DFT results

freestanding anatase (I41/amd) TiO2 (001) slab with 6 cation layers, 2×2 cell, with 6 H2O taken up on each face per 57 Å² cell
functional: PBEsol on r²SCAN+rVV10 geometries
remark: not checked against measurements; these methods wrongly put other TiO2 phases below rutile
energy relative to bulk rutile (P42/mnm) and isolated H2O at 0 K: -223.5 meV per cation
parent-crystal energy referenced to the bulk P42/mnm rutile phase: -63.4 meV per cation

F-terminated amorphous HfO2 (6.7 F nm⁻²), reaction F* + BuSH → SBu* + HF (BuSH = butanethiol), 1.19 nm² cell
functional: rev-vdW-DF2//r²SCAN+rVV10
remark: r2SCAN+rVV10 missed its lab check on barriers; one patch of a glass that a learned potential made; the slab has a lower form
ΔE‡ relative to the separated reactants: 0.29 eV

B-Y codoped zincblende AlN with 12.5% and 12.5% of the cations replaced, respectively, stress-free, one quasi-random Al36B6Y6N48 cell
functional: HSE06 on r²SCAN+rVV10 geometries
remark: not checked against measurements
VBM relative to wurtzite, aligned at the anions: 0.00 eV
ΔEc relative to wurtzite (anion-aligned): -0.46 eV

gas-phase protolysis MoO2Br2 + (CH3)2NNH2 → MoO2(CH3N(CH3)NH)Br + HBr
functional: transition-state theory with Eckart tunneling on PW6B95-D3(BJ)//ωB97X-D3(BJ)
remark: the same calculation in ωB97M-V missed its lab check on rates
base-10 logarithm of the limiting high-pressure rate constant k∞ in cm³ molecule⁻¹ s⁻¹ at 100 °C: -18.1
base-10 logarithm of the limiting high-pressure rate constant k∞ in cm³ molecule⁻¹ s⁻¹ at 200 °C: -17.7
base-10 logarithm of the limiting high-pressure rate constant k∞ in cm³ molecule⁻¹ s⁻¹ at 300 °C: -17.4
base-10 logarithm of the limiting high-pressure rate constant k∞ in cm³ molecule⁻¹ s⁻¹ at 400 °C: -17.1

an O vacancy in amorphous In-Ga-Zn oxide (In:Ga:Zn = 4:1:1), mean over sites
functional: DFT (r2SCAN)
remark: a learned potential made the glass; probably too shallow; leaves out levels buried in the valence band, so may be too shallow; some of its traps are shallow in r2SCAN, and may ionise in a larger cell
occupied KS defect level relative to the CBM, charge state 0: -0.48 eV

α-cristobalite SiO2(101) with 4.9 Q3 silanols (single Si-OH) per nm², reaction O-ZrCl3* + NH3 → O-ZrCl2(NH2)* + HCl (co-reactant's ligand exchange; following O-H* + ZrCl4 → O-ZrCl3* + HCl; the grafted Zr is bonded to one O and one OH of the surface), 1.63 nm² cell
functional: rev-vdW-DF2//r²SCAN+rVV10
remark: r2SCAN+rVV10 missed its lab check on barriers
activation energy from the adsorbed state: 1.75 eV
ΔETS with reactants at infinite separation as reference: 0.63 eV
reverse barrier from the adsorbed products: 0.01 eV
effective energy barrier including the desorption step (largest climb from any state to any later state): 2.02 eV

Ni in place of one Co atom 4.0 Å below the ferromagnetic Co(0001) surface
functional: r²SCAN+rVV10 on rescaled rev-vdW-DF2 geometries
remark: the same calculation in rev-vdW-DF2 missed its lab check on pure metals
substitution energy (Ni taken from ferromagnetic solid Ni, Co returned to ferromagnetic solid Co): -0.03 eV

titanium nitride (TiN) in Fm-3m, freestanding (100) thin film (t = 0.64 nm), 3 atomic layers, with 5.6 N atoms/nm² adsorbed in an ordered layer on the top face
functional: PBEsol on rescaled r²SCAN geometries
DOS at EF per conductor atom: 0.390 states/(eV atom)

Ru(0001)-(2×2) with 0.25 ML of O in hcp sites, O atom (in CO; bonded to C) of reacted Cr(CO)6 (split into C5CrO5 (on Ru) and CO (on Ru)), coverage 0.99 per nm²
functional: RPBE ΔSCF on r²SCAN+rVV10 geometries
remark: its lab check passed, but had no case like this; other products may be lower
O 1s XPS peak position on a Fermi-referenced binding-energy scale calibrated with one measured line: 531.70 eV

gaseous PbH⁻, triplet, anion of: lead monohydride
functional: B2GP-PLYP-D3(BJ)//ωB97X-D3(BJ)
remark: the singlet is spin-contaminated, so the true gap is probably about twice this
ΔE_elec(singlet − triplet): 0.21 eV

interstitial H near the interface in model 2 of a-SiO2 on a-InGaZnO4, 1.5 Å into the amorphous SiO2 from interface 1, bonded to 1 O at charge +1, bonded to 1 O at charge -1
functional: hybrid DFT (HSE06)
remark: one site in one model; includes a wider rearrangement of the stack; the H stays a proton, with its electrons on the stack's own atoms; its depth differs with its charge; this method missed its lab check
U_eff (q = 0): -1.50 eV

an intermediate of the gas-phase ligand exchange MoOF4 + Al(CH3)2Cl → MoOClF3 + Al(CH3)2F, singlet, with both the old and the new bonds
functional: r²SCAN-D4//ωB97X-D3(BJ)
remark: not checked against measurements
ΔH(298 K) relative to separated reactants: -100.1 kJ mol⁻¹